The reaction Cl* + H* → HCl(g) (recombinative desorption) at facing atoms of two dimer rows (Si-Cl and Ge-H) on otherwise clean Si(001)-(2×1) surface (lateral cell area of 2.36 nm²) was studied in HSE06-D3(BJ)//r2SCAN+rVV10 (remark: not checked against measurements; a state with two lone dangling bonds may have a lower, spin-polarized form), where its energy of reaction to the separated products equals 2.17 eV, its energy of reaction to the adsorbed products (desorption not included) equals 1.76 eV and its product desorption energy equals 0.41 eV.
the reaction (EtCp)* + O* → cyclo[C(CHCH3)CHCHCHCH]* + OH* on Ru(0001) was studied in rev-vdW-DF2 (remark: not checked against measurements), where its ΔE of reaction with adsorbates at infinite separation equals 0.10 eV.
Within r2SCAN+rVV10//rev-vdW-DF2, the reaction Ta(N(CH3)2)3(NH)* → Ta(N(CH3)2)3N* + H* on N-terminated ε-TaN(10-11) (remark: this method puts whole depositions too far uphill) is found to have a ΔE of reaction with adsorbates at infinite separation of -0.68 eV.
NH2N* → NHN* + H* on Mo(111) was studied in RPBE//rev-vdW-DF2 (remark: not checked against measurements), where its ΔE of reaction with adsorbates at infinite separation equals -0.23 eV.
the reaction C5H6* → C5H5* + H* on the Al-terminated RuAl(100) surface was studied in r2SCAN+rVV10//rev-vdW-DF2 (remark: not checked against measurements), where its ΔE of reaction with adsorbates at infinite separation equals 0.12 eV.
Within rev-vdW-DF2, BHCl2* → BHCl* + Cl* on Rh(211) (remark: not checked against measurements) is found to have a ΔE of reaction with adsorbates at infinite separation of -1.03 eV.
Within RPBE//r2SCAN+rVV10, the reaction 2 Bi (top layer) → Bi2(g) + a dimer vacancy (desorption of a group V dimer) at the two atoms of one dimer (bare Bi and bare Bi) on clean Ge(001)-(2×1) with its surface layer replaced by Bi (lateral cell area of 2.56 nm²) (remark: not checked against measurements; for the first to leave a perfect terrace; its electronic state is in doubt) is found to have an energy of reaction to the separated products of 2.24 eV.
Within rev-vdW-DF2//r2SCAN+rVV10, the reaction MoO2Cl2 → MoO2Cl* + Cl* at a full inhibitor layer of dichlorodimethylsilane (bound by SiMe2Cl2 → SiC2H6* + 2 Cl*; 2.0 per nm²), less one molecule per cell, on bare W(110) (1.48 nm² cell) (remark: not checked against measurements) is found to have a reaction energy to the adsorbed products, relative to the separated reactants of -4.11 eV.
CH2C(N)CH2O* → CH2C(N)CHO* + H* on Cu(111) was studied in r2SCAN+rVV10//rev-vdW-DF2 (remark: not checked against measurements), where its ΔE of reaction with adsorbates at infinite separation equals 0.16 eV.
the reaction CH3CHC* → CH2CHC* + H* on Al/Sc-terminated Al3Sc(111) was studied in r2SCAN+rVV10//rev-vdW-DF2 (remark: not checked against measurements), where its ΔE of reaction with adsorbates at infinite separation equals 0.24 eV.
The reaction [C4H10O3P]* + Mo(cht)(CO)3 → [C4H10O3P]Mo(cht)(CO)2* + CO (Mo(cht)(CO)3 = tricarbonyl(cycloheptatriene)molybdenum) at a full inhibitor layer of butylphosphonic acid (bound by BuPO3H2 + OH* → PC4H10O3* + H2O; 5.4 per nm²), less one molecule per cell, on amorphous Al2O3 with 7.2×10¹⁴ OH/cm² (slab cell with a surface area of 1.11 nm²) was studied in HSE06-D3(BJ)//r2SCAN+rVV10 (remark: not checked against measurements; one patch of a glass that a learned potential made; the reference layer relaxed to a lower form; the separated products may be too high; the slab has a lower form), where its net reaction energy with reactants and products at infinite separation equals 1.84 eV.
the reaction Ir(CH2CHCH2)(CO)3* + O* → Ir(CH2CHCH2)(CO)2* + CO2* on Ir(111) was studied in RPBE//rev-vdW-DF2 (remark: this method puts whole depositions too far uphill; a bond is so stretched that an adsorbate may be little more than its pieces; a ligand is bound by another atom than usual), where its ΔE of reaction with adsorbates at infinite separation equals -0.71 eV.
Within ωB97M-V//r2SCAN+rVV10, the reaction H* + H* → H2(g) (recombinative desorption; both atoms leave one Si atom) with both atoms from the first of two neighbouring top atoms that aren't dimerised (SiH-H and SiH-H) on Si(001)-(2×1)-H surface with the in-plane lattice strained −3.0% from its unstrained value (lateral cell area of 2.22 nm²) (remark: not checked against measurements) is found to have an energy of reaction to the separated products of 1.79 eV, an energy of reaction to the adsorbed products (desorption not included) of 1.73 eV and a product desorption energy of 0.06 eV.
The reaction Ru(tmm)(CO)3 → Ru(tmm)(CO)2* + CO (Ru(tmm)(CO)3 = tricarbonyl(trimethylenemethane)ruthenium) at a full inhibitor layer of (dimethylamino)trimethylsilane (bound by SiMe3(NMe2) + H* → SiC3H9* + C2H7N; 2.5 per nm²) on disordered RuO2 layer on Ru(0001), with 3.8 OH per nm² (a model of ruthenium's native oxide) (1.57 nm² cell) was studied in r2SCAN+rVV10 (remark: not checked against measurements; a surface atom is drawn up, over an unknown barrier; one patch of a glass that a learned potential made), where its net reaction energy with reactants and products at infinite separation equals 1.65 eV.
Within optB88-vdW//r2SCAN+rVV10, the reaction [C4H9O3P]H* + MoO2Cl2 → [C4H9O3P]MoO2Cl* + HCl at a full inhibitor layer of butylphosphonic acid (bound by BuPO3H2 + OH* → PC4H10O3* + H2O; 3.4 per nm²) on amorphous MoO3 with 4.1 OH/nm² (model of the native oxide on Mo) (slab cell with a surface area of 1.46 nm²) (remark: not checked against measurements; a chelated product may be lower; one patch of a glass that a learned potential made) is found to have a reaction energy to the adsorbed products, relative to the separated reactants of -0.49 eV and a net reaction energy with reactants and products at infinite separation of -0.22 eV.
The reaction O-H* + Hf(NMe2)4 → O-Hf(NMe2)3* + HNMe2 (Hf(NMe2)4 = tetrakis(dimethylamido)hafnium) at a full inhibitor layer of CF3COOH (bound by CF3COOH + OH* → C2O2F3* + H2O; 4.2 per nm²), less one molecule per cell, on amorphous HfO2 with 6.7×10¹⁴ OH/cm² (slab cell with a surface area of 1.19 nm²) was studied in r2SCAN+rVV10 (remark: not checked against measurements; one patch of a glass that a learned potential made), where its reaction energy to the adsorbed products, relative to the separated reactants equals -1.18 eV and its net reaction energy with reactants and products at infinite separation equals -0.86 eV.
the decomposition of chemisorbed or physisorbed CH3N(CH3)CH2C(CH3)O to surface-bound CH3CCH2N(CH3)CH3 and O on Al/Ni-terminated NiAl(110) was studied in rev-vdW-DF2 (remark: not checked against measurements), where its ΔE of reaction with adsorbates at infinite separation equals -0.18 eV.
The reaction Si(nPr)(OMe)3 → Si(nPr)(OMe)2* + OMe* (Si(nPr)(OMe)3 = trimethoxy(propyl)silane) on bare (100) face of TiN (slab cell with a surface area of 1.16 nm²) was studied in rev-vdW-DF2//r2SCAN+rVV10 (remark: not checked against measurements), where its reaction energy to the adsorbed products, relative to the separated reactants equals -1.61 eV.
Within ωB97M-V//r2SCAN+rVV10, the reaction Ge (adatom) + Ga (top layer) → Ge (top layer) + Ga (adatom) (an adatom's exchange into the top layer) on bare GaN(11-20) surface (lateral cell area of 1.14 nm²) (remark: not checked against measurements) is found to have a reaction energy of -0.56 eV.
Within r2SCAN+rVV10//rev-vdW-DF2, *Al(CH3)ClI → *AlClI + *CH3 on the Al-terminated (110) facet of Al3Ti (remark: this method puts whole depositions too far uphill) is found to have a ΔE of reaction with adsorbates at infinite separation of 0.36 eV.
SiClF3* → SiF3* + Cl* on Ru/Si-terminated RuSi(110) with the CsCl structure was studied in RPBE//rev-vdW-DF2 (remark: not checked against measurements), where its ΔE of reaction with adsorbates at infinite separation equals -0.29 eV.
Within HSE06-D3(BJ)//r2SCAN+rVV10, the reaction CH3* + H* → CH4(g) (recombinative desorption) at the two atoms of one dimer (Ge-CH3 and Ge-H) on otherwise clean Ge(001)-(2×1) surface (lateral cell area of 2.56 nm²) (remark: not checked against measurements) is found to have an energy of reaction to the separated products of 0.85 eV, an energy of reaction to the adsorbed products (desorption not included) of 0.87 eV and a product desorption energy of -0.02 eV.
The reaction Si-F + H2O → Si-OH + HF of one molecule with one Si-F bond in FSG (SiOF) with 7 at.% F (modeled as Si36F8O68) (avg. over 3 typical bond sites) was studied in rev-vdW-DF2 on r2SCAN+rVV10 geometries (remark: the same calculation in r2SCAN+rVV10 missed its lab check on reaction energies; the glass is a bond-switching model), where its ΔE_rxn (vs. free molecule + empty glass, by-product removed to the gas phase, negative = favourable) equals 0.28 eV.
Within HSE06-D3(BJ)//r2SCAN+rVV10, the reaction CF3C2H4SH → C3H4F3S* + H* (by S-H scission, opening one of the surface's Si-O bonds) on amorphous SiO2 with 4.1×10¹⁴ OH/cm² (slab cell with a surface area of 1.45 nm²) (remark: not checked against measurements; one patch of a glass that a learned potential made; the slab has a lower form) is found to have a reaction energy to the adsorbed products, relative to the separated reactants of -0.50 eV.
Within rev-vdW-DF2//r2SCAN+rVV10, the reaction [C2F3O2]* + Ru(tmm)(CO)3 → [C2F3O2]Ru(tmm)(CO)2* + CO (Ru(tmm)(CO)3 = tricarbonyl(trimethylenemethane)ruthenium) at a full inhibitor layer of CF3COOH (bound by CF3COOH + NH2* → C2O2F3* + NH3; 3.4 per nm²), less one molecule per cell, on a-Si3N4 with an areal density of 4.3 per nm² for NH2 and 4.3 per nm² for NH (slab cell with a surface area of 1.16 nm²) (remark: not checked against measurements; its edge-sharing tetrahedra may be unusually reactive; one patch of a glass that a learned potential made; the slab has a lower form) is found to have a reaction energy to the adsorbed products, relative to the separated reactants of 1.08 eV.
Within r2SCAN+rVV10//rev-vdW-DF2, the reaction TiCpCl3* + H* → TiCl3* + CpH* on Si-terminated TiSi(210) (axes b < c < a) (remark: this method puts whole depositions too far uphill) is found to have a ΔE of reaction with adsorbates at infinite separation of 0.39 eV.
Within optB88-vdW//rev-vdW-DF2, the reaction MoO2(NH3)Cl* → MoO2Cl* + NH3* on Mo/N-terminated β-Mo2N(001) (remark: this method puts whole depositions too far uphill; the program warned about an electronic state) is found to have a ΔE of reaction with adsorbates at infinite separation of -0.06 eV.
The reaction O-H* + CoCp2 → O-Co(C5H5)* + CpH (CoCp2 = bis(cyclopentadienyl)cobalt) on OH-covered Cu2O(100) (5.6 bridging OH per nm²), a model for native Cu oxide (slab cell with a surface area of 1.43 nm²) was studied in r2SCAN+rVV10 (remark: not checked against measurements), where its reaction energy to the adsorbed products, relative to the separated reactants equals -0.20 eV.
The reaction O-H* + MoO2Cl2 → O-MoO2Cl* + HCl on amorphous Ta2O5 with 4.7×10¹⁴ OH/cm² (slab cell with a surface area of 1.27 nm²) was studied in rev-vdW-DF2//r2SCAN+rVV10 (remark: not checked against measurements; one patch of a glass that a learned potential made; other bonds change too; the slab has a lower form), where its reaction energy to the adsorbed products, relative to the separated reactants equals -1.18 eV, its net reaction energy with reactants and products at infinite separation equals -0.83 eV and its by-product desorption energy equals 0.35 eV.
Within rev-vdW-DF2, the reaction of adsorbed Ti(C2H5)Br3 with adsorbed H to give adsorbed TiBr3 and adsorbed C2H6 on Al-terminated γ-TiAl(110) (remark: this method puts whole depositions too far uphill) is found to have a ΔE of reaction with adsorbates at infinite separation of 0.13 eV.
the decomposition of chemisorbed or physisorbed HCHO to surface-bound HCO and H on Al/Rh-terminated RhAl(110) was studied in optB88-vdW//rev-vdW-DF2 (remark: not checked against measurements), where its ΔE of reaction with adsorbates at infinite separation equals -0.16 eV.
Within optB88-vdW//rev-vdW-DF2, Al(N(CH3)2)(CH3O)* → Al(CH3O)* + N(CH3)2* on the Al-terminated Al3Ta(110) surface (remark: this method puts whole depositions too far uphill) is found to have a ΔE of reaction with adsorbates at infinite separation of 0.47 eV.